formula; space group; system; functional; mean separation ⟨d⟩ between hafnium and its 12 closest neighbors [angstrom]
HfTiWMoSi4; Pmm2; 1 + 1 superlattice; PBEsol; 2.825